{"formula": "gaseous HfCl(OEt)", "case": "name: chloro(ethoxo)hafnium", "xc": "binary-encounter-Bethe (BEB) theory on Hartree-Fock orbitals with an ωB97M-V threshold", "remark": "not checked against measurements; Hartree-Fock's electronic state may differ from DFT's; the spin-orbit correction may lower a closed shell slightly too much", "total electron impact ionisation cross-section at 8 eV [Å²]": 0.230, "total electron impact ionisation cross-section at 10 eV [Å²]": 1.02, "total electron impact ionisation cross-section at 12 eV [Å²]": 1.69, "total electron impact ionisation cross-section at 15 eV [Å²]": 3.31, "total electron impact ionisation cross-section at 20 eV [Å²]": 6.46, "total electron impact ionisation cross-section at 30 eV [Å²]": 10.7}
{"formula": "gaseous Ti(NEtMe)4", "case": "name: tetrakis(ethylmethylamido)titanium", "xc": "binary-encounter-Bethe (BEB) theory on Hartree-Fock orbitals with an ωB97M-V threshold", "remark": "not checked against measurements; Hartree-Fock's electronic state may differ from DFT's", "total electron impact ionisation cross-section at 8 eV [Å²]": 0.299, "total electron impact ionisation cross-section at 10 eV [Å²]": 1.35, "total electron impact ionisation cross-section at 12 eV [Å²]": 2.69, "total electron impact ionisation cross-section at 15 eV [Å²]": 6.16, "total electron impact ionisation cross-section at 20 eV [Å²]": 15.6, "total electron impact ionisation cross-section at 30 eV [Å²]": 30.0}
{"formula": "gaseous Ru(Me-amd)(CO)", "case": "name: carbonyl(N,N'-dimethylacetamidinato)ruthenium", "xc": "binary-encounter-Bethe (BEB) theory on Hartree-Fock orbitals with an ωB97M-V threshold", "remark": "not checked against measurements; Hartree-Fock's electronic state may differ from DFT's", "total electron impact ionisation cross-section at 8 eV [Å²]": 0.282, "total electron impact ionisation cross-section at 10 eV [Å²]": 0.885, "total electron impact ionisation cross-section at 12 eV [Å²]": 1.95, "total electron impact ionisation cross-section at 15 eV [Å²]": 3.94, "total electron impact ionisation cross-section at 20 eV [Å²]": 8.35, "total electron impact ionisation cross-section at 30 eV [Å²]": 15.2}
{"formula": "gaseous Mo(iPrCp)H", "case": "name: hydrido(isopropylcyclopentadienyl)molybdenum", "xc": "binary-encounter-Bethe (BEB) theory on Hartree-Fock orbitals with an ωB97M-V threshold", "remark": "not checked against measurements; Hartree-Fock's electronic state may differ from DFT's; a ground state's spin is unsure", "total electron impact ionisation cross-section at 8 eV [Å²]": 0.242, "total electron impact ionisation cross-section at 10 eV [Å²]": 0.912, "total electron impact ionisation cross-section at 12 eV [Å²]": 2.34, "total electron impact ionisation cross-section at 15 eV [Å²]": 4.76, "total electron impact ionisation cross-section at 20 eV [Å²]": 9.82, "total electron impact ionisation cross-section at 30 eV [Å²]": 17.1}
{"formula": "gaseous Zn(SiMe3)2", "case": "name: bis(trimethylsilyl)zinc", "xc": "binary-encounter-Bethe (BEB) theory on Hartree-Fock orbitals with an ωB97M-V threshold", "remark": "not checked against measurements", "total electron impact ionisation cross-section at 8 eV [Å²]": 0.183, "total electron impact ionisation cross-section at 10 eV [Å²]": 0.880, "total electron impact ionisation cross-section at 12 eV [Å²]": 1.93, "total electron impact ionisation cross-section at 15 eV [Å²]": 4.53, "total electron impact ionisation cross-section at 20 eV [Å²]": 11.1, "total electron impact ionisation cross-section at 30 eV [Å²]": 20.0}
{"formula": "gaseous MoCl2(PMe3)2", "case": "name: dichlorobis(trimethylphosphine)molybdenum", "xc": "binary-encounter-Bethe (BEB) theory on Hartree-Fock orbitals with an ωB97M-V threshold", "remark": "not checked against measurements; Hartree-Fock's electronic state may differ from DFT's; a ground state's spin is unsure", "total electron impact ionisation cross-section at 8 eV [Å²]": 0.170, "total electron impact ionisation cross-section at 10 eV [Å²]": 0.643, "total electron impact ionisation cross-section at 12 eV [Å²]": 2.17, "total electron impact ionisation cross-section at 15 eV [Å²]": 6.21, "total electron impact ionisation cross-section at 20 eV [Å²]": 14.5, "total electron impact ionisation cross-section at 30 eV [Å²]": 26.0}
{"formula": "gaseous Hf(NH2)2(NMe2)", "case": "name: diamido(dimethylamido)hafnium", "xc": "binary-encounter-Bethe (BEB) theory on Hartree-Fock orbitals with an ωB97M-V threshold", "remark": "not checked against measurements; Hartree-Fock's electronic state may differ from DFT's", "total electron impact ionisation cross-section at 8 eV [Å²]": 0.719, "total electron impact ionisation cross-section at 10 eV [Å²]": 1.34, "total electron impact ionisation cross-section at 12 eV [Å²]": 2.36, "total electron impact ionisation cross-section at 15 eV [Å²]": 4.16, "total electron impact ionisation cross-section at 20 eV [Å²]": 7.80, "total electron impact ionisation cross-section at 30 eV [Å²]": 12.9}
{"formula": "gaseous InH(NMe2)", "case": "name: (dimethylamido)hydridoindium", "xc": "binary-encounter-Bethe (BEB) theory on Hartree-Fock orbitals with an ωB97M-V threshold", "remark": "not checked against measurements", "total electron impact ionisation cross-section at 8 eV [Å²]": 0.0709, "total electron impact ionisation cross-section at 10 eV [Å²]": 0.592, "total electron impact ionisation cross-section at 12 eV [Å²]": 1.28, "total electron impact ionisation cross-section at 15 eV [Å²]": 2.54, "total electron impact ionisation cross-section at 20 eV [Å²]": 5.12, "total electron impact ionisation cross-section at 30 eV [Å²]": 8.72}
{"formula": "gaseous Ru(OH)", "case": "name: hydroxoruthenium", "xc": "binary-encounter-Bethe (BEB) theory on Hartree-Fock orbitals with an ωB97M-V threshold", "remark": "not checked against measurements; Hartree-Fock's electronic state may differ from DFT's", "total electron impact ionisation cross-section at 8 eV [Å²]": 0.0290, "total electron impact ionisation cross-section at 10 eV [Å²]": 0.395, "total electron impact ionisation cross-section at 12 eV [Å²]": 1.02, "total electron impact ionisation cross-section at 15 eV [Å²]": 2.21, "total electron impact ionisation cross-section at 20 eV [Å²]": 4.01, "total electron impact ionisation cross-section at 30 eV [Å²]": 6.24}
{"formula": "gaseous Rh(C2H4)", "case": "name: (ethylene)rhodium", "xc": "binary-encounter-Bethe (BEB) theory on Hartree-Fock orbitals with an ωB97M-V threshold", "remark": "not checked against measurements; Hartree-Fock's electronic state may differ from DFT's", "total electron impact ionisation cross-section at 8 eV [Å²]": 0.0887, "total electron impact ionisation cross-section at 10 eV [Å²]": 0.608, "total electron impact ionisation cross-section at 12 eV [Å²]": 1.55, "total electron impact ionisation cross-section at 15 eV [Å²]": 3.20, "total electron impact ionisation cross-section at 20 eV [Å²]": 5.79, "total electron impact ionisation cross-section at 30 eV [Å²]": 9.21}
{"formula": "gaseous Ru(CO)4(PMe3)", "case": "name: tetracarbonyl(trimethylphosphine)ruthenium", "xc": "binary-encounter-Bethe (BEB) theory on Hartree-Fock orbitals with an ωB97M-V threshold", "remark": "not checked against measurements; Hartree-Fock's electronic state may differ from DFT's", "total electron impact ionisation cross-section at 8 eV [Å²]": 0.150, "total electron impact ionisation cross-section at 10 eV [Å²]": 0.914, "total electron impact ionisation cross-section at 12 eV [Å²]": 1.77, "total electron impact ionisation cross-section at 15 eV [Å²]": 3.49, "total electron impact ionisation cross-section at 20 eV [Å²]": 7.96, "total electron impact ionisation cross-section at 30 eV [Å²]": 16.5}
{"formula": "gaseous Al(NH2)2", "case": "name: diamidoaluminium", "xc": "binary-encounter-Bethe (BEB) theory on Hartree-Fock orbitals with an ωB97M-V threshold", "remark": "not checked against measurements", "total electron impact ionisation cross-section at 8 eV [Å²]": 0.0863, "total electron impact ionisation cross-section at 10 eV [Å²]": 0.500, "total electron impact ionisation cross-section at 12 eV [Å²]": 1.14, "total electron impact ionisation cross-section at 15 eV [Å²]": 2.17, "total electron impact ionisation cross-section at 20 eV [Å²]": 3.94, "total electron impact ionisation cross-section at 30 eV [Å²]": 6.33}
{"formula": "gaseous SnH2(tBu)", "case": "name: (tert-butyl)dihydridotin", "xc": "binary-encounter-Bethe (BEB) theory on Hartree-Fock orbitals with an ωB97M-V threshold", "remark": "not checked against measurements", "total electron impact ionisation cross-section at 8 eV [Å²]": 0.0869, "total electron impact ionisation cross-section at 10 eV [Å²]": 0.522, "total electron impact ionisation cross-section at 12 eV [Å²]": 1.21, "total electron impact ionisation cross-section at 15 eV [Å²]": 2.83, "total electron impact ionisation cross-section at 20 eV [Å²]": 6.44, "total electron impact ionisation cross-section at 30 eV [Å²]": 11.5}
{"formula": "gaseous Sn(SH)", "case": "name: (sulfanyl)tin", "xc": "binary-encounter-Bethe (BEB) theory on Hartree-Fock orbitals with an ωB97M-V threshold", "remark": "not checked against measurements", "total electron impact ionisation cross-section at 8 eV [Å²]": 0.284, "total electron impact ionisation cross-section at 10 eV [Å²]": 0.889, "total electron impact ionisation cross-section at 12 eV [Å²]": 2.05, "total electron impact ionisation cross-section at 15 eV [Å²]": 3.66, "total electron impact ionisation cross-section at 20 eV [Å²]": 5.91, "total electron impact ionisation cross-section at 30 eV [Å²]": 8.20}
{"formula": "gaseous W(PH3)", "case": "name: (phosphine)tungsten", "xc": "binary-encounter-Bethe (BEB) theory on Hartree-Fock orbitals with an ωB97M-V threshold", "remark": "not checked against measurements; its ionization threshold is unsure; Hartree-Fock's electronic state may differ from DFT's; a ground state's spin is unsure", "total electron impact ionisation cross-section at 8 eV [Å²]": 0.752, "total electron impact ionisation cross-section at 10 eV [Å²]": 1.94, "total electron impact ionisation cross-section at 12 eV [Å²]": 3.27, "total electron impact ionisation cross-section at 15 eV [Å²]": 4.94, "total electron impact ionisation cross-section at 20 eV [Å²]": 7.39, "total electron impact ionisation cross-section at 30 eV [Å²]": 10.1}
{"formula": "gaseous InMe2(AsH3)", "case": "name: (arsine)dimethylindium", "xc": "binary-encounter-Bethe (BEB) theory on Hartree-Fock orbitals with an ωB97M-V threshold", "remark": "not checked against measurements", "total electron impact ionisation cross-section at 8 eV [Å²]": 0.524, "total electron impact ionisation cross-section at 10 eV [Å²]": 1.13, "total electron impact ionisation cross-section at 12 eV [Å²]": 2.04, "total electron impact ionisation cross-section at 15 eV [Å²]": 3.68, "total electron impact ionisation cross-section at 20 eV [Å²]": 7.39, "total electron impact ionisation cross-section at 30 eV [Å²]": 12.0}